compound; space group; case; functional; remark; result
Y2Ir3Zn; R-3m; neutral Y vacancy, 24-atom cell, from the pure elements; r2SCAN; -; defect formation energy 2.8 eV
IrFeCaP₂; I4̄m2; -; HSE06; -; calculated VBM–CBM gap 0.0 eV
Ti₃Hf₄C₂N₅; R3m; Bi_Hf defect (site 2 of 4), 25% Bi substitution; HSE06; -; N(E) within ~0.4 eV of E_F 0.206 states/eV per atom
Zn2SeMoO7; P21; P substituting for O (site 6 of 7), 1 in 28; HSE06; -; energy of substitution 5.2 eV
CuSrGe; P4/nmm; Au_Cu defect, 1 of 8 replaced; PBEsol; -; N(E) within ~0.4 eV of E_F 0.508 states/eV per atom
Cu₄Co₃; I4mm; (100) face, thickness t = 3.7 Å; PBEsol; doubtful; degree of spin polarisation around E_F -60.68 %
CuScCaSe₃; Cmcm; Pb_Cu defect, 1 of 6 replaced; r²SCAN+rVV10; doubtful; energy of substitution 3.4 eV
BiSb₃SeTe₅; -; neutral V_Sb defect (site 3 of 3) in a sheet, 20-atom cell, μ_i = μ_i(pure element); PBEsol; -; defect formation energy 1.5 eV
MgHg4SeTe4; Imm2; (010) surface, 6.8 Å film; LDA; doubtful: it includes the strain energy of another functional's geometry; surface energy σ 0.4 J/m²
Cs3RbKNaAs2; P3m1; -; MS1; doubtful; hole effective mass m_h* harmonically averaged over directions 2.610 mₑ
Au₈Pd₂Y; C2/m; (100) face, thickness t = 14.4 Å; HSE06; doubtful: it includes the strain energy of another functional's geometry; surface energy σ 1.1 J/m²
CsClF6; R-3; neutral H interstitial, 24-atom cell; HSE06; -; maximum displacement of a host atom from its unrelaxed position 1.335 angstrom
SnPb₃Se₄; I4/mmm; -; LDA; doubtful: it includes the strain energy of another functional's geometry; E_form -0.5 eV/atom
Ga5AlPSb5; P1; Sn substituting for Sb (site 5 of 5), 1 in 10; rev-vdW-DF2; doubtful: it includes the strain energy of another functional's geometry; energy of substitution 0.8 eV
Ag₃FeF₇; Cm; -; PBEsol; -; "N(E) within ~0.4 eV of E_F 0.339 states/eV per atom; degree of spin polarisation around E_F 45.18 %; largest atomic spin magnetic moment 3.779 μ_B"
MgSrBa₂O; P4/mmm; neutral Ba_Mg defect, 30-atom supercell; MVS; -; N(E) within ~0.4 eV of E_F 0.747 states/eV per atom
MnFe2Co3; Cmmm; (100) surface, 8.3 Å film; r2SCAN; -; E_vac − E_F 3.7 eV
Ru₆Ti₂B; Fm3̄m; -; PBEsol+DMFT; -; "maximum dynamically screened moment of a d shell in the paramagnetic state 0.126 μ_B; max. d-shell μ_inst 1.566 μ_B; quasiparticle mass enhancement 1.178"
InGaAlSb3; P2; Ti substituting for In, 1 in 4; DD-PBE0; -; "calculated width of the largest electronic gap close to E_F 0.603 eV; calculated energy gap between occupied and unoccupied states 0.603 eV; net spin magnetic moment per cell 1 μ_B; largest atomic spin magnetic moment 0.854 μ_B"
SiS; Cmc2₁; ultrathin sheet, 4-layer-thick film; r²SCAN+D3(BJ); -; energy of cleavage 0.3 J/m²
Ni₈PtFe₆Mn; I4mm; -; SevenNet-0 (machine-learned potential); -; bulk modulus B 155 GPa
NbAu2; P6/mmm; Zn substituting for Nb, 1 in 9; HSE06; -; N(E) within ~0.4 eV of E_F 0.325 states/eV per atom
IrMn₈Nb₃; P3m1; neutral V_Nb defect (next to 1 Ir, 12 Mn and 3 Nb), 36-atom cell, μ_i = μ_i(pure element); HSE06; doubtful: it includes the strain energy of another functional's geometry; defect formation energy 3.3 eV
Al₃MnY₃Ge₂; P6̄2m; -; PET-OMat-S (machine-learned potential); "not the ground state; without LO-TO splitting"; ω_max(Γ) 274 cm-1